Crystal	System	Functional	Remark	Result
gaseous FeH(CO)4	name: tetracarbonylhydridoiron	ωB97X-D3(BJ)	-	Hirshfeld charge on the Fe atom -0.03 e; Hirshfeld charge on the H atom -0.04 e; least positive Hirshfeld charge on one carbonyl ligand 0.01 e; most positive Hirshfeld charge on one carbonyl ligand 0.02 e; Hirshfeld spin population on the Fe atom 0.83; Hirshfeld spin population on the H atom -0.01
gaseous FeI(CO)2	name: dicarbonyliodoiron	ωB97X-D3(BJ)	-	Hirshfeld charge on the Fe atom 0.16 e; Hirshfeld charge on the I atom -0.28 e; Hirshfeld charge on each carbonyl ligand 0.06 e; Hirshfeld spin population on the Fe atom 2.89; Hirshfeld spin population on the I atom 0.12; Hirshfeld spin population on each carbonyl ligand -0.01
gaseous Fe(CO)3(NH3)⁺	quartet, cation of: amminetricarbonyliron	ωB97X-D3(BJ)	a ground state's spin is unsure	Hirshfeld charge on the Fe atom 0.20 e; Hirshfeld charge on each carbonyl ligand 0.15 e; Hirshfeld charge on the ammine ligand 0.34 e; Hirshfeld spin population on the Fe atom 2.78; Hirshfeld spin population on each carbonyl ligand 0.05; Hirshfeld spin population on the ammine ligand 0.06
gaseous FeH2(CO)4	name: tetracarbonyldihydridoiron	ωB97X-D3(BJ)	-	Hirshfeld charge on the Fe atom -0.08 e; Hirshfeld charge on each H atom -0.03 e; least positive Hirshfeld charge on one carbonyl ligand 0.03 e; most positive Hirshfeld charge on one carbonyl ligand 0.04 e
gaseous FeBr⁻	quintet, anion of: iron monobromide	ωB97X-D3(BJ)	-	Hirshfeld charge on the Fe atom -0.51 e; Hirshfeld charge on the Br atom -0.49 e; Hirshfeld spin population on the Fe atom 3.90; Hirshfeld spin population on the Br atom 0.10
gaseous FeCp⁺	quintet, cation of: (cyclopentadienyl)iron	ωB97X-D3(BJ)	-	Hirshfeld charge on the Fe atom 0.76 e; Hirshfeld charge on the cyclopentadienyl ligand 0.24 e; Hirshfeld spin population on the Fe atom 3.55; Hirshfeld spin population on the cyclopentadienyl ligand 0.45
gaseous FeBr(CO)4⁺	singlet, cation of: bromotetracarbonyliron	ωB97X-D3(BJ)	a ground state's spin is unsure	Hirshfeld charge on the Fe atom 0.15 e; Hirshfeld charge on the Br atom -0.01 e; least positive Hirshfeld charge on one carbonyl ligand 0.21 e; most positive Hirshfeld charge on one carbonyl ligand 0.22 e
gaseous Fe(C2Me2)(CO)3	name: (2-butyne)tricarbonyliron	ωB97X-D3(BJ)	-	Hirshfeld charge on the Fe atom 0.02 e; Hirshfeld charge on the 2-butyne ligand -0.01 e; least positive Hirshfeld charge on one carbonyl ligand -0.01 e; most positive Hirshfeld charge on one carbonyl ligand 0.00 e
gaseous FeCp(NH2)⁺	quartet, cation of: amido(cyclopentadienyl)iron	ωB97X-D3(BJ)	a structure keeps a stray imaginary mode	Hirshfeld charge on the Fe atom 0.49 e; Hirshfeld charge on the cyclopentadienyl ligand 0.40 e; Hirshfeld charge on the amido ligand 0.10 e; Hirshfeld spin population on the Fe atom 3.12; Hirshfeld spin population on the cyclopentadienyl ligand 0.09; Hirshfeld spin population on the amido ligand -0.20
gaseous Fe(CO)3	name: tricarbonyliron	ωB97X-D3(BJ)	-	Hirshfeld charge on the Fe atom 0.08 e; least positive Hirshfeld charge on one carbonyl ligand -0.06 e; most positive Hirshfeld charge on one carbonyl ligand -0.01 e; Hirshfeld spin population on the Fe atom 1.91; lowest Hirshfeld spin population on one carbonyl ligand -0.08; highest Hirshfeld spin population on one carbonyl ligand 0.08
gaseous FeF(CO)4	name: tetracarbonylfluoroiron	ωB97X-D3(BJ)	-	Hirshfeld charge on the Fe atom 0.05 e; Hirshfeld charge on the F atom -0.33 e; least positive Hirshfeld charge on one carbonyl ligand 0.01 e; most positive Hirshfeld charge on one carbonyl ligand 0.11 e; Hirshfeld spin population on the Fe atom 0.92; Hirshfeld spin population on the F atom 0.04
gaseous FeCl(CO)	name: carbonylchloroiron	ωB97X-D3(BJ)	-	Hirshfeld charge on the Fe atom 0.36 e; Hirshfeld charge on the Cl atom -0.34 e; Hirshfeld charge on the carbonyl ligand -0.02 e; Hirshfeld spin population on the Fe atom 3.11; Hirshfeld spin population on the Cl atom 0.03; Hirshfeld spin population on the carbonyl ligand -0.14